{"compound": "β-Ga₂O₃", "space_group": "C2/m", "system": "RTA, 300 K", "method": "r2SCAN + Boltzmann transport (3- and 4-phonon and isotope scattering)", "phonon frequency (below which 10% of the heat is carried) [THz]": 0.72, "phonon frequency (below which 50% of the heat is carried) [THz]": 2.3, "phonon frequency (below which 90% of the heat is carried) [THz]": 6.5}
{"compound": "Si", "system": "interstitial C atom, charge state +1, 1 unpaired electron, free-carrier scattering neglected, defect concentration 1 × 10²⁰ cm⁻³, T = 300 K, RTA", "method": "HSE06 (partly with r2SCAN force constants) + T-matrix and Boltzmann transport", "remark": "the same calculation in r2SCAN missed its lab check on dopants that give free carriers; leaves out scattering by the defect's spin or reorientation; from a small supercell, whose images affect the defect strongly", "phonon frequency (below which 50% of the heat is carried) [THz]": 1.5, "phonon mean free path (below which 50% of the heat is carried) [nm]": 1300}
{"compound": "4H-SiC", "system": "Er on C's site, 4H polytype, quasi-cubic (k) C site, charge +2, 1 unpaired electron, Er relaxed off the site, no free-carrier scattering, 1e20 defects/cm³, 300 K, relaxation-time approximation", "method": "PBEsol (partly with r2SCAN force constants) + T-matrix and Boltzmann transport", "remark": "the same calculation in r2SCAN missed its lab check on dopants that give free carriers; the defect's scattering is probably a little low; leaves out scattering by the defect's spin or reorientation; from a small supercell, whose images affect the defect strongly", "phonon frequency (below which 50% of the heat is carried) [THz]": 4.3, "phonon mean free path (below which 50% of the heat is carried) [nm]": 67}
{"compound": "cubic BAs", "system": "interstitial Na atom, BTE-RTA, T = 300 K, q = +1, n_def = 1e20 cm⁻³, carrier-phonon scattering not included", "method": "r2SCAN + T-matrix and Boltzmann transport", "remark": "this method missed its lab check on dopants that give free carriers", "phonon frequency (below which 50% of the heat is carried) [THz]": 3.1, "phonon mean free path (below which 50% of the heat is carried) [nm]": 500}
{"compound": "zinc-blende GaAs", "space_group": "F-43m", "system": "300 K, relaxation-time approximation", "method": "HSE06 (partly with r2SCAN force constants) + Boltzmann transport (3- and 4-phonon and isotope scattering)", "phonon frequency (below which 10% of the heat is carried) [THz]": 0.56, "phonon frequency (below which 50% of the heat is carried) [THz]": 1.8, "phonon frequency (below which 90% of the heat is carried) [THz]": 4.0}
{"compound": "corundum (Al₂O₃)", "system": "aluminum vacancies, BTE-RTA, T = 300 K, q = -3, n_def = 1e20 cm⁻³, carrier-phonon scattering not included", "method": "r2SCAN + T-matrix and Boltzmann transport", "remark": "this method missed its lab check on dopants that give free carriers; the defect's scattering is probably a little low; the change in the bonds probably reaches beyond the atoms calculated; a lower structure may have been missed; this charge state may not be the stable one", "phonon frequency (below which 50% of the heat is carried) [THz]": 3.9, "phonon mean free path (below which 50% of the heat is carried) [nm]": 63}
{"compound": "cubic BN", "system": "As at the B position, BTE-RTA, T = 300 K, q = +2, n_def = 1e20 cm⁻³, carrier-phonon scattering not included", "method": "HSE06 (partly with r2SCAN force constants) + T-matrix and Boltzmann transport", "remark": "the same calculation in r2SCAN missed its lab check on dopants that give free carriers; the defect's scattering is probably a little low; from a small supercell, whose images affect the defect strongly", "phonon frequency (below which 50% of the heat is carried) [THz]": 11, "phonon mean free path (below which 50% of the heat is carried) [nm]": 110}
{"compound": "diamond-cubic Ge", "space_group": "Fd-3m", "system": "Y on Ge's site, charge -1, Y relaxed off the site, no free-carrier scattering, 1e20 defects/cm³, 300 K, relaxation-time approximation", "method": "PBEsol (partly with r2SCAN force constants) + T-matrix and Boltzmann transport", "remark": "the same calculation in r2SCAN missed its lab check on dopants that give free carriers; from a small supercell, whose images affect the defect strongly; the host's gap nearly or wholly closes in this functional; rough, as an atom is too loosely held to be harmonic; rough, as it relaxed to another structure than r2SCAN's; that move may be an artifact of one k-point; rough, as its distortion may be an artifact of one k-point", "phonon frequency (below which 50% of the heat is carried) [THz]": 0.70, "phonon mean free path (below which 50% of the heat is carried) [nm]": 320}
{"compound": "wurtzite BeO", "system": "B at the Be position, BTE-RTA, T = 300 K, q = +1, n_def = 1e20 cm⁻³, carrier-phonon scattering not included", "method": "PBEsol (partly with r2SCAN force constants) + T-matrix and Boltzmann transport", "remark": "the same calculation in r2SCAN missed its lab check on dopants that give free carriers; the defect's scattering is probably a little low", "phonon frequency (below which 50% of the heat is carried) [THz]": 8.3, "phonon mean free path (below which 50% of the heat is carried) [nm]": 80}
{"compound": "ZnInGaO4", "space_group": "R3m", "system": "As on Ga's site, ordered model, neutral, 1e20 defects/cm³, 300 K, relaxation-time approximation", "method": "PBEsol (partly with r2SCAN force constants) + T-matrix and Boltzmann transport", "remark": "the same calculation in r2SCAN missed its lab check; the real, disordered material conducts heat much less well", "phonon frequency (below which 50% of the heat is carried) [THz]": 1.3, "phonon mean free path (below which 50% of the heat is carried) [nm]": 230}
{"compound": "InP", "system": "Sb at the In position, uncharged defects at 1E20/cm3, 300 K, relaxation-time approx.", "method": "HSE06 (partly with r2SCAN force constants) + T-matrix and Boltzmann transport", "remark": "the same calculation in r2SCAN missed its lab check; from a small supercell, whose images affect the defect strongly; the force constants are rough", "phonon frequency (below which 50% of the heat is carried) [THz]": 2.2, "phonon mean free path (below which 50% of the heat is carried) [nm]": 170}
{"compound": "zinc-blende AlP", "space_group": "F-43m", "system": "Zr on Al's site, charge +1, no free-carrier scattering, 1e20 defects/cm³, 300 K, relaxation-time approximation", "method": "HSE06 (partly with r2SCAN force constants) + T-matrix and Boltzmann transport", "remark": "the same calculation in r2SCAN missed its lab check on dopants that give free carriers; the defect's scattering is probably a little low; from a small supercell, whose images affect the defect strongly", "phonon frequency (below which 50% of the heat is carried) [THz]": 3.6, "phonon mean free path (below which 50% of the heat is carried) [nm]": 83}